Simulation summary

B19′ NiTi, -4.5% biaxial strain in the (010) plane; DFT (r2SCAN); minimum optical phonon frequency ω_min at the Γ point (imaginary modes negative) 163.7 cm-1
AgSn2 (Fm-3m), on the lattice of IrSn2; revPBE; minimum optical phonon frequency ω_min at the Γ point (imaginary modes negative) 138.5 cm-1
NaLaHf2O6 (No. 65); DFT-PBE; minimum optical phonon frequency ω_min at the Γ point (imaginary modes negative) -107.2 cm-1
CuAlTe2 (No. 122), +2.4% uniaxial strain along [110], other dimensions held; DFT-PBEsol; minimum optical phonon frequency ω_min at the Γ point (imaginary modes negative) 53.14 cm-1